First-principles data

Crystal; System; Method; Reaction barrier measured from the adsorbed reactant [eV]; Reverse activation barrier from the separately adsorbed products [eV]; ETS − E(gas-phase reactant) [eV]
N₂O(ads) → NO(ads) + N(ads) on Ru(0001) at a PhEt precoverage of 1.3 nm⁻²; 1.59 nm² cell, PhEt: ethylbenzene; RPBE//rev-vdW-DF2; 0.29; 2.19; -0.07